{"formula": "KAlPH", "sg": "P63mc", "xc": "r2SCAN", "energy of formation [eV/atom]": -0.63}
{"formula": "Ge2IBr3", "sg": "C2/m", "xc": "r2SCAN+rVV10", "mean Bader charge (Ge) [e]": 0.93, "mean Bader charge (I) [e]": -0.35, "mean Bader charge (Br) [e]": -0.51}
{"formula": "RuRh3", "sg": "Pm-3m", "xc": "r2SCAN", "interband ε2 (0.5 eV)": 183, "interband ε2 (0.75 eV)": 82, "interband ε2 (1 eV)": 61, "interband ε2 (1.25 eV)": 54, "interband ε2 (1.5 eV)": 55, "interband ε2 (2 eV)": 36}
{"formula": "SrZn3Ge2 (strontium zinc germanide)", "sg": "C2/m", "xc": "r2SCAN", "mean interband ε2 from 800 to 2500 nm": 29}
{"formula": "Ba2InAl4Ge3 (barium indium aluminum germanide)", "sg": "P-4m2", "xc": "r2SCAN", "field gradient Vzz (Ba) [×10²¹ V/m²]": -0.96, "field gradient's asymmetry (Ba)": 0.25, "quadrupole coupling size (Ba) [MHz]": 5.48, "highest NQR line (Ba) [MHz]": 2.77, "field gradient Vzz (In) [×10²¹ V/m²]": -11.8, "field gradient's asymmetry (In)": 0.00}
{"formula": "Cu2SBr2", "sg": "C2/m", "xc": "r2SCAN", "mean Bader basin volume (Cu) [Å³]": 14.6, "mean Bader basin volume (S) [Å³]": 25.2, "mean Bader basin volume (Br) [Å³]": 31.8}
{"formula": "CaMo2O(PO4)2", "sg": "Pnma", "xc": "r2SCAN+U", "distance to the next valence band of its spin [eV]": 0.24}
{"formula": "La4ScIn3", "sg": "I4/mmm", "xc": "r2SCAN", "bulk modulus [GPa]": 41}
{"formula": "Fe2TiTe3 (iron titanium telluride)", "sg": "P21/m", "xc": "r2SCAN+rVV10", "nearest neighbours (Fe–Fe) [Å]": 2.46, "nearest neighbours (Fe–Te) [Å]": 2.59, "nearest neighbours (Ti–Te) [Å]": 2.77}
{"formula": "BaCa2Si2 (barium calcium silicide)", "sg": "P21/m", "xc": "r2SCAN", "interband ε2 (3 eV)": 15, "interband ε2 (5 eV)": 4.4}
{"formula": "Ca6Ag5In", "sg": "Cmmm", "xc": "r2SCAN", "electrons per atom (filled shells, Ag 4d)": 9.9, "band centre from the Fermi level (filled shells, Ag 4d) [eV]": -4.92, "electrons per atom (filled shells, In 5s)": 1.7, "band centre from the Fermi level (filled shells, In 5s) [eV]": -5.30, "electrons per atom (filled shells, In 5p)": 3.5, "band centre from the Fermi level (filled shells, In 5p) [eV]": -1.29}
{"formula": "CrFeIr6", "sg": "P4/mmm", "xc": "r2SCAN", "bulk modulus [GPa]": 306}
{"formula": "Rb2PtH4", "sg": "P42/mnm", "xc": "r2SCAN", "electrons per atom (filled shells, Rb 4p)": 6.0, "band centre from the valence band top (filled shells, Rb 4p) [eV]": -9.81, "electrons per atom (filled shells, Pt 5d)": 9.1, "band centre from the valence band top (filled shells, Pt 5d) [eV]": -0.81, "electrons per atom (filled shells, H 1s)": 1.3, "band centre from the valence band top (filled shells, H 1s) [eV]": -1.90}
{"formula": "Ta3Ni20B6", "sg": "Fm-3m", "xc": "r2SCAN", "interband ε2 (3 eV)": 19, "interband ε2 (5 eV)": 9.2}
{"formula": "CaCo4O8 (calcium cobalt oxide)", "sg": "C2/m", "xc": "r2SCAN+U", "volume [Å³/atom]": 9.2}
{"formula": "FeCrO4F", "sg": "C2/c", "xc": "r2SCAN+U", "bulk over shear modulus": 1.29, "longitudinal sound speed [km/s]": 5.10, "transverse sound speed [km/s]": 3.15, "mean sound speed [km/s]": 3.47, "Debye temperature [K]": 437, "minimum lattice thermal conductivity [W/(m K)]": 1.1}
{"formula": "Ni-Cu compound Ni3Cu", "sg": "Pmm2", "xc": "r2SCAN", "permittivity at 633 nm (ε1)": -15, "permittivity at 633 nm (ε2)": 20}
{"formula": "Sc-Ag-Au compound Sc6Ag5Au", "sg": "Cmmm", "xc": "r2SCAN", "mean Bader basin volume (Sc) [Å³]": 11.9, "mean Bader basin volume (Ag) [Å³]": 27.1, "mean Bader basin volume (Au) [Å³]": 30.7}
{"formula": "C20H30N4O10", "sg": "P-1", "xc": "r2SCAN+rVV10", "energy above hull [meV/atom]": 131, "cohesive energy [eV/atom]": 4.70, "density [g/cm³]": 1.50}
{"formula": "WMoTeS3", "sg": "P3m1", "xc": "r2SCAN+rVV10", "colour CIELAB (L*)": 69, "colour CIELAB (a*)": 1, "colour CIELAB (b*)": -5, "colour CIELAB (C*)": 5}
{"formula": "Zr8N7", "sg": "C2/m", "xc": "r2SCAN", "elastic constant (C11) [GPa]": 404, "elastic constant (C12) [GPa]": 142, "elastic constant (C13) [GPa]": 163, "elastic constant (C22) [GPa]": 408, "elastic constant (C23) [GPa]": 159, "elastic constant (C33) [GPa]": 394}
{"formula": "Cs-Rb-Au compound CsRb2Au3", "sg": "P4/mmm", "xc": "r2SCAN", "field gradient Vzz (Cs) [×10²¹ V/m²]": -2.09, "field gradient's asymmetry (Cs)": 0.00, "quadrupole coupling size (Cs) [MHz]": 0.174, "highest NQR line (Cs) [MHz]": 0.037, "field gradient Vzz (Rb) [×10²¹ V/m²]": 0.67, "field gradient's asymmetry (Rb)": 0.00}
{"formula": "LaAlSe2 (lanthanum aluminum selenide)", "sg": "Pm", "xc": "r2SCAN", "elastic constant (C11) [GPa]": 91.1, "elastic constant (C12) [GPa]": 43.1, "elastic constant (C13) [GPa]": 37.4, "elastic constant (C22) [GPa]": 107, "elastic constant (C23) [GPa]": 38.9, "elastic constant (C33) [GPa]": 121}
{"formula": "Sc-Pd-In compound Sc3Pd2In3", "sg": "P-62m", "xc": "r2SCAN", "colour CIELAB (L*)": 79, "colour CIELAB (a*)": 0.00, "colour CIELAB (b*)": 8, "colour CIELAB (C*)": 8}
{"formula": "PdPt2Sn4", "sg": "R-3m", "xc": "r2SCAN", "mean Bader charge (Pd) [e]": -0.52, "mean Bader charge (Pt) [e]": -1.19, "mean Bader charge (Sn) [e]": 0.73}
{"formula": "CsMgVO4 (cesium magnesium vanadium oxide)", "sg": "P21/m", "xc": "r2SCAN", "electron mass (along b) [m_e]": 2.3, "electron mass (at 2° from a) [m_e]": 7.5, "electron mass (at 2° from the normal to the ab plane) [m_e]": 41}
{"formula": "EuCu3Fe4O12", "sg": "Im-3", "xc": "r2SCAN+U", "bulk over shear modulus": 2.11, "longitudinal sound speed [km/s]": 7.35, "transverse sound speed [km/s]": 3.96, "mean sound speed [km/s]": 4.42, "Debye temperature [K]": 609, "minimum lattice thermal conductivity [W/(m K)]": 1.8}
{"formula": "Ba2AuF6 (barium gold fluoride)", "sg": "Cmce", "xc": "HSE06", "calculated least direct gap [eV]": 4.22, "calculated band gap with spin-orbit coupling [eV]": 2.61}
{"formula": "Pd-Cu-Ag compound Pd2Cu5Ag", "sg": "I4/mmm", "xc": "r2SCAN", "mean Bader charge (Pd) [e]": -0.36, "mean Bader charge (Cu) [e]": 0.15, "mean Bader charge (Ag) [e]": -0.04}
{"formula": "CuSF", "sg": "P-1", "xc": "r2SCAN", "mean Bader basin volume (Cu) [Å³]": 10.5, "mean Bader basin volume (S) [Å³]": 18.9, "mean Bader basin volume (F) [Å³]": 12.9}
{"formula": "Ca3Zn2Sn4", "sg": "C2/m", "xc": "r2SCAN", "mean Bader basin volume (Ca) [Å³]": 15.4, "mean Bader basin volume (Zn) [Å³]": 19.2, "mean Bader basin volume (Sn) [Å³]": 36.6}
{"formula": "LaSnF7 (lanthanum tin fluoride)", "sg": "P21", "xc": "r2SCAN", "distance to the next valence band [eV]": 0.00}